{"compound": "clean (110) surface of tungsten", "system": "surface W atom (bonded to 10 W, and to I of the adsorbate; level with the adsorbate-free surface's top heavy atom; one of 6 alike) beside reacted TiI4 (split into I3Ti (on W) and I (on W)), at a coverage of 0.88/nm²", "method": "RPBE ΔSCF on r2SCAN+rVV10 geometries", "remark": "its lab check passed, but had no case like this; other products may be lower", "W 4f7/2 binding energy (referenced to the Fermi level, calibrated to one measured line) [eV]": 31.17, "W 4f7/2 chemical shift referenced to the substrate's own W 4f7/2 line [eV]": -0.23}
{"compound": "V_N–F complex near the Si3N4/polar GaN interface", "system": "interface 1, GaN (0001) (Ga face)/amorphous Si3N4, d = 5.1 Å into the Si3N4", "method": "r²SCAN", "remark": "one site in one model; includes a wider rearrangement of the stack; its rebonding leaves an atom further out short of a bond; not checked against measurements", "binding energy with respect to free atomic fluorine (positive if favorable) for a Fermi level at the GaN valence band edge [eV]": 4.51}
{"compound": "amorphous mixed oxide of indium, gallium and zinc in the atomic proportions 1:2:1", "system": "O atom (neighbours Ga at 1.90 Å (which has 4 O), Zn at 1.99 Å (4 O), Zn at 2.00 Å (5 O), In at 2.19 Å (5 O)), 1 eV broadening applied, energies calibrated with the experimental ZnO peak, for defect-free quenched realization 5 after reorganising to a lower-energy structure", "method": "r2SCAN with half a core hole", "remark": "such values missed their lab check; a learned potential made the glass", "onset energy of the oxygen K-edge NEXAFS spectrum at the 0.25 Mb level [eV]": 532.17, "center of mass of the O K-edge XAS spectrum between 528 and 548 eV [eV]": 539.21, "position of the 1st of 3 absorption peaks at the O K edge [eV]": 535.4, "O K-edge XAS peak position (peak 2 of 3) [eV]": 541.4, "E_peak (O K-edge absorption, peak 3 of 3) [eV]": 546.1}
{"compound": "B1-phase GaN with Li occupying 4.17% and Hf occupying 8.33% of cation sites", "system": "zero stress, one Ga42Hf4Li2N48 special quasirandom structure (SQS)", "method": "HSE06 on r2SCAN+rVV10 geometries", "remark": "not checked against measurements", "valence-band maximum relative to that of the wurtzite phase, aligned at the anions [eV]": -0.19, "LUMO level relative to the wurtzite phase's LUMO, aligned at the anions [eV]": -0.70}
{"compound": "the reaction CHC* → CH* + C* on Al/Co-terminated CoAl(110)", "method": "optB88-vdW//rev-vdW-DF2", "remark": "not checked against measurements", "surface reaction energy ΔE, each adsorbate in its own cell [eV]": -0.01}
{"compound": "Pca2_1 Hf0.5Zr0.5O2(001) ferroelectric capacitor with RuAl(110) top and bottom electrodes in short circuit", "system": "8 cation planes thick, ordered alloy, CsCl-type RuAl strained to fit the film, abrupt single-domain model, polarization counted from cubic fluorite, with 1/2 H added for each outermost cation at its top interface, polarized away from the top interface, at the interface that the polarization points toward", "method": "r2SCAN+rVV10", "remark": "not checked against measurements; the film reconstructed here", "N_contacts/A for Zr(film)–Al(electrode) [per nm²]": 6.3, "minimum distance between Zr in the film and Al in the electrode [Å]": 2.80, "mean separation of film Zr and electrode Al atoms in contact across the interface [Å]": 3.04, "N_contacts/A for Hf(film)–Al(electrode) [per nm²]": 6.3, "minimum distance between Hf in the film and Al in the electrode [Å]": 2.81, "mean separation of film Hf and electrode Al atoms in contact across the interface [Å]": 3.18}
{"compound": "rutile SnO2", "space_group": "P42/mnm", "system": "Pd on Sn's site, in its lowest form at each charge", "method": "HSE06", "remark": "the supercell may bias an open shell's anisotropy; a doubtful electronic state; not checked against measurements", "defect level E(0/-1) − E_v, hydrostatic strain with ΔV/V₀ = -1.5% [eV]": 2.938, "defect level E(0/-1) − E_v, hydrostatic strain with ΔV/V₀ = +1.5% [eV]": 2.753, "defect level E(0/-1) − E_v, (001) biaxial strain of -2% [eV]": 2.926, "defect level E(0/-1) − E_v, (001) biaxial strain of +2% [eV]": 2.576, "thermodynamic transition level ε(0/-1) relative to the valence band maximum, uniaxial stress along [100] giving -1% strain [eV]": 2.859, "thermodynamic transition level ε(0/-1) relative to the valence band maximum, uniaxial stress along [100] giving +1% strain [eV]": 2.836}
{"compound": "the gas-phase oxidative addition RhCp + HBr → RhHCpBr", "method": "ωB97M-V//ωB97X-D3(BJ)", "remark": "this method missed its lab check on transition metals' reaction enthalpies", "ΔH_r(T = 298 K) [kJ mol⁻¹]": -192.0, "Gibbs free energy of reaction at 100 °C and 1 bar [kJ mol⁻¹]": -140.0, "Gibbs free energy of reaction at 200 °C and 1 bar [kJ mol⁻¹]": -125.5, "Gibbs free energy of reaction at 300 °C and 1 bar [kJ mol⁻¹]": -110.9, "Gibbs free energy of reaction at 400 °C and 1 bar [kJ mol⁻¹]": -96.3}
{"compound": "Sn_3 on Mo(110)-(2×1)-O (0.5 ML, threefold hollow sites)", "system": "lowest-energy structure found, unreacted with the surface", "method": "RPBE", "remark": "the same calculation in r2SCAN+rVV10 missed its lab check", "island binding energy per atom with respect to well-separated adatoms (> 0 if bound) [eV]": -0.06, "reaction energy for cluster(N) → cluster(N−1) + isolated adatom, all adsorbed [eV]": -0.14, "energy released per atom on forming the adsorbed cluster from free gas-phase atoms (positive if exothermic) [eV]": 2.75}
{"compound": "unpassivated Cr2O3(01-12) surface", "system": "reaction Cr* + TiF4(g) → [1 Ti in Cr's place, with 1 F adsorbed]* + CrF3(g) at a top Cr atom (originally bonded to 5 O), simulation cell with a 1.32 nm² cross-section parallel to the surface", "method": "r2SCAN+rVV10", "remark": "not checked against measurements", "calculated reaction energy of the conversion reaction [eV]": 1.05}
{"compound": "Ge(111), with one H on each top Ge atom", "system": "etch step (*Ge)SiH2(OH) + HF(g) → *GeH + SiH2F(OH)(g) (HF breaking the last Si-Ge back bond), 1.25 nm² cell", "method": "r2SCAN+rVV10", "Si-F distance at the transition state (a bond that the reaction forms) [Å]": 1.91, "Ge-H distance at the transition state (a bond that the reaction forms) [Å]": 1.85, "scissile F–H bond length in the transition structure [Å]": 1.17, "scissile Si–Ge bond length in the transition structure [Å]": 2.66, "lower-bound value of the transition structure's imaginary frequency [cm⁻¹]": 877}
{"compound": "the aqueous cleavage of the Si-N bond of SiF3-NHSiH3 (a cluster model of silicon nitride) by water", "system": "6 further explicit waters, in pure water, an alternative to the lowest path found, associative path", "method": "ωB97M-V/C-PCM//B3LYP-D4", "remark": "this method missed its lab check; rough, as a constrained structure stands in for a saddle; ωB97M-V's Si-N barriers are far below those from measured etch rates", "Gibbs free energy of activation ΔG‡ at 25 °C for the greatest climb from the reactants or any previously reached minimum [kJ mol⁻¹]": 34.6}